{"compound": "(1 1 2)-oriented Co2 Zn1 Zr2 surface", "space_group": "Immm, no. 71", "method": "RPBE", "remark": "on (112), next to Co and Zr", "barrier to splitting adsorbed N2 in RPBE [eV]": 0.63, "barrier to splitting gaseous N2 in RPBE [eV]": 0.12, "energy of N2's fragments side by side in RPBE [eV]": -2.03}
{"compound": "SrNi2Si", "space_group": "Pmmn", "system": "(001) surface", "method": "RPBE", "remark": "on (001), next to Ni, Si and Sr", "barrier to splitting adsorbed N2 in RPBE [eV]": 2.50, "barrier to splitting gaseous N2 in RPBE [eV]": 2.18, "energy of N2's fragments side by side in RPBE [eV]": 0.84, "transition-state energy for splitting N2 in RPBE [eV]": 2.182}
{"compound": "NbGe2", "space_group": "P6222", "system": "(11-21) surface", "method": "RPBE", "remark": "on (11−21), next to Ge and Nb", "barrier to splitting adsorbed N2 in RPBE [eV]": 2.00, "barrier to splitting gaseous N2 in RPBE [eV]": 1.42, "energy of N2's fragments side by side in RPBE [eV]": -0.34, "transition-state energy for splitting N2 in RPBE [eV]": 1.423}
{"compound": "(0 0 1)-oriented Si2 Ti3 surface", "space_group": "P4/mbm, no. 127", "method": "RPBE", "remark": "on the Ti side of (001), next to Ti", "barrier to splitting adsorbed N2 in RPBE [eV]": 0.20, "energy of N2's fragments side by side in RPBE [eV]": -5.28}
{"compound": "TiGaSi", "space_group": "Cmcm", "system": "(010) surface", "method": "RPBE", "remark": "on the Ti side of (010), next to Si and Ti", "barrier to splitting adsorbed N2 in RPBE [eV]": 1.54, "barrier to splitting gaseous N2 in RPBE [eV]": 1.03, "energy of N2's fragments side by side in RPBE [eV]": -0.72, "transition-state energy for splitting N2 in RPBE [eV]": 1.035}